First-principles data

Nb2Mo4CuPt in Pmmm; PBEsol; DOS within ~0.2 eV of E_F 1.064 states/eV per atom
Al5C3N in P63mc, +2% biaxial strain in the (0001) plane; PBEsol; strain-induced change in total energy 11.60 meV per atom; average in-plane stress (tensile positive) 7.886 GPa
NiO2F2 in P-1, +1.2% uniaxial strain along [010]; r²SCAN+rVV10; strain-induced change in total energy 0.418 meV per atom; applied uniaxial stress (σ > 0 for tension) 1.005 GPa
monoclinic Pb3Se4 in C2/m, keeping the Sn3Se4 lattice; r2SCAN; mean NN distance 2.854 Å; mean distance between the lead site and the 6 closest atoms 2.927 Å
monoclinic V5Mo in C2/m; OFR2; DOS within ~0.2 eV of E_F 1.449 states/eV per atom
tetragonal Cd2AgZn in P4mm; r2SCAN; volumetric mass density 9.036 g cm⁻³; mean NN distance 2.806 Å; a 3.136 Å; cell length c 7.440 Å; average distance from the Cd site to the atoms in its nearest-neighbour shell 3.053 Å
monoclinic K2Li2MgZnTe4 in Cm; LDA (remark: doubtful: it includes the strain energy of another functional's geometry); enthalpy of mixing ΔH_mix from the P3m1 end members KLiZnTe2 and KLiMgTe2 2.729 meV per atom
rhombohedral BaSrBiTaO6 in R3; PBEsol; mean atomic volume 15.2 A^3/atom
Fe2Si in P-3m1, -0.5% biaxial strain in the (0001) plane; TM; magnetic moment per atom 0.67 Bohr magnetons per atom
hexagonal Sr3ZnMg3Si2 in P-62m; TM; DOS within ~0.2 eV of E_F 0.753 states/eV per atom
chalcostibite copper antimony disulfide, -1.5% biaxial strain parallel to (001); r2SCAN; computed energy band gap 1.02 eV [observed: CuSbS2 (Pnma): band gap 1.5 eV (direct, p-type)]
monoclinic Rb2YScSe3S in Pm; PBEsol; formation energy -1.72 eV/atom
monoclinic NaLiCdO2 in C2/m; EV93 (remark: doubtful); directionally averaged hole effective mass (harmonic mean) 0.987 m₀
rhombohedral Lu2OSeF2 in R-3m; r²SCAN+SOC; mean atomic volume 14.7 A^3/atom
B4P2AsSb in Pmm2, at 10 GPa; DD-r²SCANH; computed energy band gap 1.25 eV
RbO2Cl in Cmcm, +5.4% shear strain between [001] and [100]; r2SCAN (remark: without LO-TO splitting); maximum zone-center phonon frequency (no LO-TO splitting) 829 cm^-1
monoclinic Mg3Zn2O5 in C2/m, +1.5% biaxial strain parallel to (010); r²SCAN+D3(BJ); mean atomic volume 9.5 A^3/atom
wolframite-type gallium tantalate, -1.2% biaxial strain parallel to (001); HSE06; mean atomic volume 10.4 A^3/atom
tetragonal MnCo5P in P4/mmm; HSE06 (remark: doubtful); formation energy -0.16 eV/atom
Au5In in P-6m2; optPBE-vdW; DOS within ~0.2 eV of E_F 0.307 states/eV per atom
trigonal Hf3TaP4 in P3m1; PBEsol; formation energy -1.21 eV/atom
orthorhombic HfNi5 in Cmmm; r2SCAN; DOS within ~0.2 eV of E_F 1.003 states/eV per atom
rhombohedral Sc2In2S in R-3m; SevenNet-l3i5 (machine-learned potential) (remark: without LO-TO splitting); maximum zone-center phonon frequency (no LO-TO splitting) 393 cm^-1
orthorhombic Ta2O5 (tantalum pentoxide) in Pmmn, under uniaxial strain of +2% in the [001] direction, other dimensions fixed; r2SCAN; strain-induced change in total energy 5.629 meV per atom; applied uniaxial stress (σ > 0 for tension) 6.053 GPa